First-principles data

| formula | space group | case | functional | remark | result |
|---|---|---|---|---|---|
| BaSiO3 | Amm2 | +1% biaxial strain in the (001) plane | DFT-PBEsol | - | E_strain 1.842 meV/atom; average in-plane stress (σxx + σyy)/2 (tensile > 0) 2.435 GPa |
| ordered TiSe0.5S0.5 | Imm2 | +0.75% biaxial strain in the (100) plane | PET-OMAD-S (machine-learned potential) | - | E_strain 1.526 meV/atom; average in-plane stress (σxx + σyy)/2 (tensile > 0) 2.112 GPa |
| TaW2N3 | P-6m2 | +2% biaxial strain in the (0001) plane | PET-OMAD-S (machine-learned potential) | - | E_strain 13.24 meV/atom; average in-plane stress (σxx + σyy)/2 (tensile > 0) 10.14 GPa |
| BiITe | - | atomically thin sheet, +2% biaxial strain in its plane | PBE+rVV10L | - | E_strain 4.680 meV/atom; avg. in-plane σ2D (tension > 0) 0.659 N/m |
| zinc-blende AlAs | F-43m | +4.5% uniaxial strain along [001] | PBE+D3(BJ) | - | E_strain 10.83 meV/atom; longitudinal stress in uniaxial tension (+) or compression (−) 3.574 GPa |
| ordered CdS0.25Se0.5Te0.25 | Pm | +2% biaxial strain in the (001) plane, other dimensions held | DFT-PBEsol | doubtful: two programs disagree under PBEsol | E_strain 6.839 meV/atom |
| Ge3N2P2 | Pm | +2% biaxial strain in the (001) plane | SevenNet-0 (machine-learned potential) | - | E_strain 3.313 meV/atom; average in-plane stress (σxx + σyy)/2 (tensile > 0) 1.537 GPa |
| ordered YSc1.5In0.5N3 | Cm | -3.6% biaxial strain in the (001) plane, other dimensions held | SevenNet-0 (machine-learned potential) | - | E_strain 46.87 meV/atom; average in-plane stress (σxx + σyy)/2 (tensile > 0) -17.48 GPa |